Simulation summary

Sc₂HfPd₃Ge₃ in Amm2, orthorhombic | vdW-DF3-opt2 (remark: doubtful: it includes the strain energy of another functional's geometry) | ΔE_f: -0.91 eV atom⁻¹
Cu₂Ni₃Sn₂ in Cm, monoclinic | GGA-PBEsol | ΔE_f: 0.04 eV atom⁻¹
Bi₅Sb₃S₁₂ in Pm, monoclinic | PET-OMAD-S+D3(BJ) (machine-learned potential) | ΔE_f: -0.50 eV atom⁻¹
HfTiRu₆C in F4̄3m, cubic | MS-B86bl | ΔE_f: -0.32 eV atom⁻¹
ordered BaCdPBr₀.₂₅Cl₀.₇₅ in R3m, rhombohedral | rev-vdW-DF2 | ΔE_f: -1.23 eV atom⁻¹
RuSn in Pm3̄m, cubic | GGA-PBEsol | ΔE_f: -0.11 eV atom⁻¹
Ti₂In₅ in P4/mbm, tetragonal | PET-OMat-S (machine-learned potential) | ΔE_f: -0.15 eV atom⁻¹
Ba₃Zn₂SnPb₃ in Cm, monoclinic | GGA-PBEsol | ΔE_f: -0.48 eV atom⁻¹